Relaxed structures from a DFT study of Zn substituting for Cu at the Σ5 (310)[001] symmetric tilt grain boundary in θ-CuAl2

They can include metastable forms and reference structures, such as a clean host or a free molecule. Learned potentials proposed many of the starting structures, and made any amorphous part.

A bicrystal and its third vector (Al112Cu55Zn), relaxed in r2SCAN:
168
Lattice="9.5995 0 0.0016 -2.3999 9.4891 -0.0051 0.0044 -0.0134 26.7292" pbc="T T T"
Cu 1.183 1.061 0.002
Cu 3.588 1.06 0.001
Cu 5.983 1.061 0.002
Cu 8.388 1.06 0.002
Al -0.015 3.394 0
Al 4.784 3.395 0.002
Al 2.384 5.23 0.001
Al 7.183 5.224 0.002
Al -0.017 6.388 0.001
Al 4.785 6.389 -0.001
Al 2.384 8.308 0
Al 7.184 8.308 0.001
Al -0.016 8.805 1.516
Al 4.784 8.806 1.517
Al 2.387 2.552 1.65
Al 7.187 2.552 1.649
Cu -1.189 4.745 1.987
Cu 1.158 4.743 1.987
Cu 3.611 4.745 1.989
Cu 5.958 4.742 1.991
Al -0.016 0.728 2.247
Al 4.783 0.728 2.248
Al 2.383 6.948 2.268
Al 7.183 6.948 2.268
Al -0.019 3.115 3.516
Al 4.781 3.115 3.519
Al -0.016 6.299 3.619
Al 4.784 6.299 3.623
Cu -1.213 8.557 3.792
Cu 1.178 8.561 3.787
Cu 3.587 8.558 3.79
Cu 5.979 8.56 3.789
Al 2.382 1.299 4.085
Al 7.183 1.3 4.082
Al 2.383 4.496 4.218
Al 7.183 4.497 4.219
Al 2.38 6.935 5.376
Al 7.18 6.934 5.382
Al -0.019 0.591 5.471
Al 4.782 0.589 5.47
Cu 1.182 2.827 5.735
Cu 3.579 2.825 5.739
Cu 5.983 2.825 5.735
Cu 8.378 2.826 5.737
Al -0.023 5.07 6.001
Al 4.782 5.071 6
Al -0.02 8.297 6.052
Al 4.783 8.296 6.053
Al 2.378 1.191 7.304
Al 7.185 1.19 7.301
Al 2.379 4.412 7.346
Al 7.181 4.406 7.352
Cu -1.221 6.656 7.617
Cu 1.171 6.658 7.595
Cu 3.582 6.655 7.609
Cu 5.982 6.661 7.611
Al 2.38 8.892 7.882
Al 7.182 8.896 7.886
Al -0.019 2.546 7.97
Al 4.782 2.537 7.971
Al -0.027 4.982 9.128
Al 4.804 4.983 9.092
Al -0.025 8.181 9.266
Al 4.783 8.187 9.254
Cu 1.183 0.914 9.579
Cu 3.577 0.916 9.574
Cu 5.996 0.912 9.56
Cu 8.384 0.929 9.574
Al 2.359 3.157 9.701
Al 7.181 3.188 9.74
Al 2.352 6.415 9.792
Al 7.175 6.361 9.842
Al -0.014 2.542 11.121
Al 4.81 2.481 11.074
Al 2.395 8.754 11.124
Al 7.2 8.75 11.12
Cu 1.215 4.757 11.333
Cu 5.979 4.736 11.392
Cu 8.345 4.736 11.372
Zn 3.545 4.759 11.41
Al -0.011 6.941 11.707
Al 4.856 6.995 11.695
Al 2.39 0.699 11.866
Al 7.205 0.667 11.851
Al 0.006 1.153 13.373
Al 4.806 1.162 13.39
Al 7.318 3.071 13.387
Al 4.827 3.998 13.397
Al 0.018 4.41 13.355
Al 2.383 6.116 13.449
Al 7.171 6.072 13.372
Cu -1.205 8.409 13.369
Cu 1.197 8.43 13.37
Cu 3.598 8.409 13.369
Cu 6.006 8.41 13.386
Al 2.314 3.055 13.547
Al 2.392 0.623 14.922
Al 7.209 0.651 14.903
Al -0.017 6.928 15.03
Al 4.799 6.912 15.027
Cu 3.577 4.717 15.334
Cu 1.219 4.725 15.385
Cu 6.018 4.719 15.351
Cu 8.364 4.716 15.363
Al -0.008 2.519 15.625
Al 2.402 8.729 15.628
Al 7.195 8.732 15.631
Al 4.795 2.505 15.696
Al 2.401 6.345 16.894
Al 7.194 6.343 16.894
Al 2.393 3.158 16.994
Al 7.197 3.166 17.002
Cu 1.196 0.901 17.177
Cu 3.591 0.892 17.183
Cu 6.005 0.896 17.176
Cu 8.394 0.907 17.175
Al -0.005 8.157 17.467
Al 4.797 8.159 17.461
Al -0.008 4.961 17.598
Al 4.794 4.958 17.586
Al -0.004 2.528 18.765
Al 4.797 2.525 18.767
Al 2.4 8.862 18.854
Al 7.194 8.864 18.85
Cu -1.203 6.629 19.112
Cu 1.195 6.627 19.113
Cu 3.598 6.625 19.109
Cu 5.993 6.625 19.111
Al 2.393 1.163 19.441
Al 7.197 1.166 19.439
Al 2.393 4.381 19.38
Al 7.196 4.383 19.386
Al -0.004 5.047 20.725
Al 4.795 5.048 20.727
Al -0.003 8.263 20.675
Al 4.796 8.263 20.674
Cu 1.197 2.803 20.999
Cu 3.593 2.803 20.996
Cu 5.996 2.803 21
Cu 8.393 2.802 21
Al -0.005 0.564 21.261
Al 4.795 0.565 21.262
Al 2.396 6.907 21.345
Al 7.194 6.908 21.346
Al 2.396 4.473 22.514
Al 7.196 4.473 22.515
Al 2.395 1.272 22.648
Al 7.195 1.273 22.65
Cu -1.201 8.531 22.938
Cu 1.19 8.532 22.94
Cu 3.599 8.53 22.939
Cu 5.99 8.532 22.94
Al -0.005 6.271 23.108
Al 4.795 6.272 23.109
Al -0.006 3.088 23.215
Al 4.792 3.088 23.216
Al -0.007 0.7 24.482
Al 4.794 0.7 24.483
Al 2.395 6.921 24.462
Al 7.194 6.921 24.463
Cu -1.178 4.718 24.744
Cu 1.169 4.717 24.741
Cu 3.621 4.719 24.745
Cu 5.968 4.716 24.742
Al 2.397 2.526 25.083
Al 7.196 2.525 25.084
Al -0.006 8.778 25.213
Al 4.794 8.779 25.213
